Q: What does PBEsol give for HgCd2SnS4 (space group I-4) (remark: doubtful: the cell and its end members may not have kept one structure)?
A: The alloy formation enthalpy from the I-42m parent compounds SnHg3S4 and SnCd3S4 is 1.474 meV per atom.

Task: estimate the PET-OMat-S (machine-learned potential) result for FeMn3Ni4 (space group I4/mmm) (remark: doubtful: it relaxed to a cell whose proportions differ from the given one's by over 8%).
Answer: Hill-averaged shear modulus GH 40.47 GPa, E_Hill 110.6 GPa, highest zone-center phonon frequency of the computed cell 290.2 1/cm, alloy formation enthalpy from the P4/mmm parent compounds NiFe and NiMn 34.89 meV per atom, ν_VRH 0.367 and longitudinal sound speed in the polycrystalline material 4.967 km/s

Q: What does PBEsol give for AgCo2Nb4 (space group Cmmm)?
A: The calculated band gap is 0.00 eV.

Q: What does r²SCAN give for the neutral point defect V_Rb in AuRbCsP (space group P21/m) (32-atom host supercell)?
A: The mean radial displacement of the defect's first coordination shell (positive outward) is -0.045 Å and the largest displacement of a host atom is 0.673 Å.

Task: estimate the MACE-MPA-0 (machine-learned potential) result for the neutral point defect Pt_Si in Pt5ScSi (space group P4/mmm) (28-atom supercell, referenced to the pure elements).
Answer: ΔEf 3.47 eV

Q: What does PBEsol give for a neutral Zn vacancy in MnAgZn (space group P4/nmm) (24-atom cell) (remark: doubtful)?
A: The N(E) within ~0.4 eV of EF is 0.598 states/eV per atom, the spin polarisation in the vicinity of the Fermi level is -3.09 %, the net magnetic moment of the simulation cell (spin only) is 0.348 μB and the maximum spin magnetic moment on a single atom is 1.066 μB.

Q: What does LDA give for the (100) surface of BaRhGe3 (space group I4mm) (4.5 Å film)?
A: The work function φ is 3.34 eV.

Task: estimate the r²SCAN result for the (010) surface of Cs2CaCd2S4 (space group C2/m) (4.2 Å film).
Answer: valence band maximum below the vacuum level 4.55 eV

Task: estimate the MACE-MPA-0 (machine-learned potential) result for GaIn3N4 (space group I-42m).
Answer: C44 80.52 GPa, ν_VRH 0.308, hardness (Vickers, empirical estimate) 8.489 GPa, longitudinal sound speed in the polycrystalline material 5.561 km/s, S-wave velocity of the polycrystalline material 2.929 km/s and elastic Debye temperature θD 396.3 K

Task: estimate the HSE06 result for the (100) Co2CaBP surface (space group I4mm) (5.4 Å thick).
Answer: calculated band gap 0.00 eV

Task: estimate the PBEsol+DMFT result for CuSr2O2Cl2 (space group I4/mmm).
Answer: largest screened d-shell local moment in the paramagnetic phase 0.811 μB and largest instantaneous d-electron local moment 0.922 μB

Task: estimate the AM05 result for MgP2 (space group P43212).
Answer: calculated widest band gap in the vicinity of the Fermi level 1.407 eV and calculated energy gap between occupied and unoccupied states 1.407 eV